Calculations on Pb2ZrS4 in Pbam with DD-r2SCANH with spin-orbit coupling yield an offset of the lowest direct gap above the band gap computed with DD-r²SCANH of 0.08 eV. With DD-r2SCANH with spin-orbit coupling, we obtain for KPbVO4 in Pnma an offset of the lowest direct gap above the band gap computed with DD-r²SCANH of 0.02 eV. Calculations on KTlC₄N₄ in I4₁/a with DD-r2SCANH with spin-orbit coupling yield an offset of the lowest direct gap above the band gap computed with DD-r²SCANH of 0.13 eV. Calculations on monazite-type LaAsO₄ with DD-r2SCANH with spin-orbit coupling yield an offset of the lowest direct gap above the band gap computed with DD-r²SCANH of 0.12 eV. Calculations on Ag₂VO₆P in C2/m with DD-r2SCANH with spin-orbit coupling yield an offset of the lowest direct gap above the band gap computed with DD-r²SCANH of 0.09 eV. Calculations on InZnAsSe in R3m with DD-r2SCANH with spin-orbit coupling yield an offset of the lowest direct gap above the band gap computed with DD-r²SCANH of 0.00 eV. Calculations on HgNa₂O₂ in I4/mmm with DD-r2SCANH with spin-orbit coupling yield an offset of the lowest direct gap above the band gap computed with DD-r²SCANH of 0.14 eV. With DD-r2SCANH with spin-orbit coupling, we obtain for CuY₃GeSe₇ in P6₃ an offset of the lowest direct gap above the band gap computed with DD-r²SCANH of 0.01 eV. Calculations on NbLi₇O₆ in R3 with DD-r2SCANH with spin-orbit coupling yield an offset of the lowest direct gap above the band gap computed with DD-r²SCANH of 0.25 eV. With DD-r2SCANH with spin-orbit coupling, we obtain for YSBr in Pmmn an offset of the lowest direct gap above the band gap computed with DD-r²SCANH of 0.00 eV. With DD-r2SCANH with spin-orbit coupling, we obtain for CuAg₃S₂ in I4₁/a an offset of the lowest direct gap above the band gap computed with DD-r²SCANH of 0.00 eV. Calculations on AsSe2 in C2 with DD-r2SCANH with spin-orbit coupling yield an offset of the lowest direct gap above the band gap computed with DD-r²SCANH of 0.16 eV. With DD-r2SCANH with spin-orbit coupling, we obtain for Ga₅InN₆ in P3m1 an offset of the lowest direct gap above the band gap computed with DD-r²SCANH of 0.00 eV. With DD-r2SCANH, we obtain for BeLi₂SiO₄ in Pc an offset of the lowest direct gap above the band gap computed with DD-r²SCANH of 0.30 eV. With DD-r2SCANH with spin-orbit coupling, we obtain for ordered In₁.₅Al₀.₅O₃ in R3̄ an offset of the lowest direct gap above the band gap computed with DD-r²SCANH of 0.14 eV. Calculations on GeMo₄S₈ in F4̄3m with DD-r2SCANH with spin-orbit coupling yield an offset of the lowest direct gap above the band gap computed with DD-r²SCANH of 0.34 eV. Calculations on TlF₃ in Pnma with DD-r2SCANH with spin-orbit coupling yield an offset of the lowest direct gap above the band gap computed with DD-r²SCANH of 0.00 eV.